Cl on Se's site next to Ta on W's site in 2H-WSe2 [P63/mmc] (2H polytype, at the measured lattice, charge 0) was studied in r2SCAN, where its W Bader charge (mean of 2 atoms, 4.2 Å from defect centre) equals 1.06 e, its Se Bader charge (mean of 2 atoms, 4.2 Å from defect centre) equals -0.54 e and its net atomic charge from Bader analysis for one Se atom 4.8 Å from the center of the defect equals -0.52 e.